According to PBE0-D3(BJ), gaseous BFCl2 has an electric dipole moment of 0.29 D, a highest occupied molecular orbital (HOMO) energy of -9.45 eV, a calculated HOMO-LUMO energy gap of 8.34 eV, an E$_{ZPVE}$ of 24.3 kJ mol⁻¹, a standard molar entropy at 298 K of 287 J/(mol K) and a harmonic vibrational frequency of the most intense IR band of 1005 cm-1.

At the scalar-relativistic r²SCAN level, an isolated K⁰–Mn⁰ atom pair (lowest electronic state found, positive if the Mn end is positive) shows a μ at 0.2 Å separation of -3.54 D, a μ at 0.25 Å separation of -3.91 D, a μ at 0.3 Å separation of -4.57 D, a μ at 0.35 Å separation of -3.46 D, a μ at 0.4 Å separation of -2.98 D and a μ at 0.45 Å separation of -2.83 D.

According to ωB97X-D3(BJ), gaseous Ta(SiCl3)Br4 has a dipole moment μ of 0.70 D.

At the ωB97M-V without VV10//ωB97X-D3(BJ) level, gaseous Ga(NCO)2 (name: bis(isocyanato)gallium) shows a μ of 1.88 D.

At the scalar-relativistic r²SCAN level, an isolated pair of neutral Al and Pd atoms (lowest electronic state found, positive if the Pd end is positive) shows a μ at 1.1 Å separation of -1.08 D, a μ at 1.2 Å separation of -1.32 D, a μ at 1.3 Å separation of -1.23 D, a μ at 1.4 Å separation of -1.03 D, a μ at 1.5 Å separation of -0.83 D and a μ at 1.6 Å separation of -0.64 D.

According to PBE0-D3(BJ), gaseous TaOCl3 has an electric dipole moment of 1.65 D, a highest occupied molecular orbital (HOMO) energy of -9.75 eV, a calculated HOMO-LUMO energy gap of 6.99 eV, an E$_{ZPVE}$ of 18.3 kJ mol⁻¹, a standard molar entropy at 298 K of 360 J/(mol K) and a harmonic vibrational frequency of the most intense IR band of 419 cm-1.

At the ωB97M-V without VV10//ωB97X-D3(BJ) level, gaseous ReOBr (name: bromooxorhenium) shows a μ of 1.52 D.

At the ωB97M-V without VV10//ωB97X-D3(BJ) level, gaseous Mo(NtBu)2F2 (name: bis(tert-butylimido)difluoromolybdenum) shows a μ of 4.04 D.

At the ωB97X-D3(BJ) level, gaseous Si(CH3)3(N(SiH3)2) shows a dipole moment μ of 1.26 D.

At the scalar-relativistic r²SCAN level, an isolated Ga⁰–Hg⁰ atom pair (lowest electronic state found, positive if the Hg end is positive) shows a μ at 1.4 Å separation of 0.08 D, a μ at 1.5 Å separation of 0.23 D, a μ at 1.6 Å separation of 0.33 D, a μ at 1.8 Å separation of 0.43 D, a μ at 2 Å separation of 0.46 D and a μ at 2.2 Å separation of 0.45 D.

At the ωB97M-V without VV10//ωB97X-D3(BJ) level, gaseous YH(NHMe)2 (name: hydridobis(methylamido)yttrium) shows a μ of 2.40 D.

According to scalar-relativistic r²SCAN, an isolated Mg⁰–Te⁰ atom pair (lowest electronic state found, positive if the Te end is positive) has a μ at 0.2 Å separation of -1.91 D, a μ at 0.25 Å separation of -2.74 D, a μ at 0.3 Å separation of 0.93 D, a μ at 0.35 Å separation of -0.14 D, a μ at 0.45 Å separation of -1.50 D and a μ at 0.5 Å separation of -0.54 D.